Calculated properties

Within DFT-LDA, Hf-substituted perovskite SrZrO3 (6 Hf on Zr sites per 8 formula units) (single SQS cell, stress σ = 0, SG P21/m, pseudocubic setting with a ≤ b ≤ c) (remark: the same calculation in PBEsol on the r2SCAN+rVV10 structure missed its lab check) is found to have an optical permittivity along a of 4.49, an optical permittivity along b of 4.53 and an optical permittivity along c of 4.52. Co incorporated on the Si sublattice in sinoite (Si2N2O) (charge -2, spin 3/2, about C1 symmetry, nucleus: Si with 1 O at 1.64 Å and 3 N at 1.65 to 1.75 Å, 3.16 Å from the atom with the most spin) was studied in r2SCAN on HSE06 geometries, where its net spin on the atom (in its Voronoi cell) equals 0.007 electrons. an As vacancy with added O near the interface of Al2O3 on cation-terminated In0.5Ga0.5As(001) (2.0 Å into the In0.5Ga0.5As from interface 1, the upper cation-terminated (001) face of In0.5Ga0.5As against Al2O3) was studied in HSE06 hybrid DFT (remark: one site in one model; includes a wider rearrangement of the stack; not checked against measurements), where its passivation reaction energy (negative if exothermic) exchanging atoms with O2 molecules (Fermi level at mid-gap of In0.5Ga0.5As) equals -2.94 eV and its passivation reaction energy (negative if exothermic) from H2O, releasing H2 (Fermi level at mid-gap of In0.5Ga0.5As) equals -0.33 eV. The O atom (of those within 4 Å) whose 1s level changes most at an O vacancy (charge 0) in amorphous indium gallium oxide with an atomic In:Ga ratio of 1:1 was studied in r2SCAN ΔSCF (remark: not checked against measurements; a learned potential made the glass; some sites may ionize in a larger cell; some sites aren't minima in HSE06; some sites include a lasting rearrangement of the glass), where its core-level O 1s binding-energy shift (relative to its element's mean in the defect-free film, mean over 32 sites) equals -0.05 eV, its core-level O 1s binding-energy shift (relative to its element's mean in the defect-free film, lowest of 32 sites) equals -0.88 eV, its core-level O 1s binding-energy shift (relative to its element's mean in the defect-free film, highest of 32 sites) equals 1.20 eV, its scatter (1σ) of the core-level O 1s binding-energy shift (over 32 sites) equals 0.50 eV, its core-level O 1s binding-energy shift (relative to its element's mean in the defect-free film, mean over the 5 sites where it's bonded to 3 Ga) equals 0.86 eV and its core-level O 1s binding-energy shift (relative to its element's mean in the defect-free film, mean over the 11 sites where it's bonded to 2 In and 1 Ga) equals -0.30 eV.